2H-SiC in P63mc, B substituting for C, 1 in 18 | DFT (LDA) (remark: doubtful: it includes the strain energy of another functional's geometry) | substitution energy: 2.26 eV
cubic zirconium oxysulfide, point defect Se_S, 1 in 8 | PET-OMat-S (machine-learned potential) | substitution energy: 0.51 eV
corundum-type indium oxide in R-3c, point defect Si_In, 1 in 12 | DFT-PBEsol | substitution energy: -1.44 eV
delta′-niobium nitride, point defect O_N, 1 in 18 | SevenNet-l3i5 (machine-learned potential) | substitution energy: -0.88 eV
ordered Au3Sn0.5Ge0.5 in Pmm2, point defect Sb_Sn, 1 in 4 | PBE+D3 (remark: doubtful: it includes the strain energy of another functional's geometry) | substitution energy: 0.42 eV
fcc titanium, point defect Sn_Ti, 1 in 27 | DFT-PBE | substitution energy: -1.40 eV
Rh2Bi in Fm-3m, point defect Ge_Bi, 1 in 8 | MACE-MPA-0 (machine-learned potential) | substitution energy: -1.46 eV
Ti4Nb3Al9 in P4/mmm, titanium-site vanadium (site 2 of 3), 1 in 8 | DFT-PBEsol | substitution energy: 0.45 eV
ordered Ge0.5Si0.5O2 in Cmmm, point defect Cl_O (next to 1 Ge and 2 Si), 1 in 16 | DFT-PBE | substitution energy: 5.22 eV
indium nitride (InN) in F-43m, point defect Si_N, 1 in 16 | PET-MAD-S 1.6+D3(BJ) (machine-learned potential) | substitution energy: 3.46 eV
TiSnS3Se in P3m1, point defect Sb_Sn, 1 in 4 | PBE+D3(BJ) | substitution energy: 0.85 eV
Ga2AlP2As in P3m1, C substituting for As, 1 in 4 | DFT (r2SCAN) | substitution energy: 2.53 eV
indium monotelluride (InTe) in P63/mmc, point defect Pb_In, under -1.2% of biaxial strain in the (0001) plane, 1 in 16 | LAK (remark: doubtful: it includes the strain energy of another functional's geometry) | substitution energy: 1.24 eV
ordered Mg0.5Zn0.5O in R-3m, point defect Ga_Zn, under +1% of biaxial strain in the (0001) plane ({111} on the underlying cubic axes), 1 in 7 | MACE-MPA-0 (machine-learned potential) | substitution energy: 0.49 eV
Sn2Si4CGe5 in P1, point defect In_Sn (site 1 of 2), 1 in 4 | DFT-PBEsol (remark: doubtful: it includes the strain energy of another functional's geometry) | substitution energy: 0.08 eV
GeSb2Te4 in R3m, Sn substituting for Sb (site 2 of 2), 1 in 8 | rev-vdW-DF2 | substitution energy: -0.37 eV
strontium digallide (SrGa2) in P6/mmm, point defect Ta_Sr, 1 in 8 | SCAN (remark: doubtful: it includes the strain energy of another functional's geometry) | substitution energy: 4.31 eV
Sc2AlN3 in Cmc21, point defect B_Al, 1 in 6 | PET-OMat-S (machine-learned potential) | substitution energy: 1.83 eV
TiRuGe in P4/nmm, point defect Si_Ge, 1 in 8 | DFT-PBEsol | substitution energy: -0.28 eV
TaW5Mo2 in Pm, point defect Fe_W (next to 2 Mo and 6 W), 1 in 20 | DFT-PBEsol | substitution energy: 0.88 eV
GaIn2P2As in P3m1, point defect Zn_Ga, 1 in 4 | PET-OMAD-S+D3(BJ) (machine-learned potential) | substitution energy: 0.72 eV
ordered Hf0.5Ti0.5Si2 in F222, point defect W_Hf, 1 in 6 | DFT-PBE | substitution energy: 0.45 eV
magnesium sulfide (MgS) in P63mc, point defect In_Mg (site 1 of 2), 1 in 16 | DFT (LDA) (remark: doubtful: it includes the strain energy of another functional's geometry) | substitution energy: 2.97 eV
ordered WGe0.25Si1.75 in Amm2, point defect Ga_Si (site 3 of 5), 1 in 14 | PET-OMat-S (machine-learned potential) | substitution energy: 0.57 eV